Computed values

HSE06 on r²SCAN geometries gives an O atom (bonded to 2 In and 1 Ga; 3.24 Å from the defect) at an O vacancy holding one H (charge +1; as H on metal; the missing O was bonded to 2 In and 1 Ga; nearest metals In at 2.1 Å, In at 2.2 Å, Ga at 2.9 Å, Zn at 3.8 Å and Zn at 4.1 Å) in low-density amorphous InGaZnO4 (5.53 g/cm³) (remark: such values missed their lab check; a learned potential made the glass) a quadrupole coupling C_Q of ¹⁷O of 5.83 MHz.
LAK on r²SCAN geometries gives an O atom (neighbours Ga at 1.89 Å (which has 3 O), Zn at 1.98 Å (4 O), Zn at 2.07 Å (4 O), In at 2.27 Å (6 O); 2.43 Å from the defect) at an O vacancy (charge 0; the missing O was bonded to 2 Ga and 1 Zn; nearest metals Ga at 1.4 Å, Ga at 1.4 Å, Zn at 2.1 Å, In at 3.1 Å and Zn at 3.2 Å) in amorphous In-Ga-Zn oxide (In:Ga:Zn = 1:1:2) (remark: such values missed their lab check; a learned potential made the glass) a quadrupole coupling C_Q of ¹⁷O of -2.37 MHz and a field-gradient asymmetry η of 0.82.
r2SCAN gives an O atom (bonded to 2 In and 1 Ga; 2.77 Å from the defect) at interstitial H (charge -1; as H on metal; nearest metals In at 1.9 Å, In at 2.0 Å, Ga at 3.2 Å, Ga at 3.3 Å and In at 3.3 Å) in amorphous In-Ga-Zn oxide (In:Ga:Zn = 2:1:1) (remark: such values missed their lab check; a learned potential made the glass; usually not the lowest form at this charge; the sign means little, as η is near 1) a quadrupole coupling C_Q of ¹⁷O of -5.50 MHz and a field-gradient asymmetry η of 0.93.
r2SCAN predicts that an O atom (bonded to 1 In and 3 Zn at 1.93 to 2.22 Å) in amorphous phase of In-Ga-Zn-O with 3:1:2 cation stoichiometry (no defects, quench #6) (remark: such values missed their lab check; a learned potential made the glass) has a quadrupole coupling C_Q of ¹⁷O of -2.43 MHz and a field-gradient asymmetry η of 0.83.